First-principles data

rhombohedral ordered Mg0.5Cd0.5TiO3 (space group R3, rhombohedral) | hybrid DFT (HSE06) | calculated minimum direct band gap 5.06 eV | calculated fundamental gap including spin–orbit effects 4.89 eV | density 4.99 g/cm^3 | formation energy with respect to competing phases 11 meV per atom
hexagonal Ce5AgSn3 (space group P63/mcm, hexagonal) | r2SCAN+rVV10 | enthalpy of formation -0.65 eV per atom
orthorhombic Sc5Ge2Sb2(100) surface (space group Cmce, orthorhombic) | the study of adsorption in HSE06 (starting from r2SCAN's structures) | adsorption energy E_ads of O at the HSE06 level -2.49 eV
monoclinic Mg5Ti13O30 (space group Pm, monoclinic) | DFT (r2SCAN) (remark: the magnetic order is undecided) | maximum local magnetic moment 0.44 μB | magnetization 0.04 T | absolute DOS spin polarization at E_F 85 %